First-principles data

## N dangling bond (backed by two Si) with added F near the interface of Si3N4 on the polar faces of Al0.25Ga0.75N, 4.6 Å into the amorphous Si3N4 from interface 2, the N face, (000-1), of Al0.25Ga0.75N against Si3N4
r2SCAN meta-GGA results
remark: one site in one model; the site was built around H, so may be tight; a lower structure may be missing; a nearby site is lower; a lower state of another sort isn't counted; not checked against measurements
energy gain on capture of a free F atom (positive if bound) without change of the charge state 0: 2.48 eV

## C_O with added F near the a-SiO2/a-InGaZnO4 interface, 5.4 Å into the amorphous InGaZnO4 from interface 1
r2SCAN meta-GGA results
remark: one site in one model; includes a wider rearrangement of the stack; a lower state of another sort isn't counted; an unsure charge correction; not checked against measurements
dissociation energy for release of a free F atom, E_F = E_VBM of a-InGaZnO4: 4.98 eV
binding energy of F relative to a free F atom (positive if bound), Fermi level at midgap of amorphous InGaZnO4: 5.73 eV